Compound	Symmetry	Method	Remark	Result
rhombohedral GdMg7Hg24PTe31	No. 160	r²SCAN+rVV10	the magnetic order is undecided	magnetic moment 0.11 μB/atom
Ti2VO6	P42/mnm	r²SCAN+U+rVV10	-	volume 10.2 Å³/atom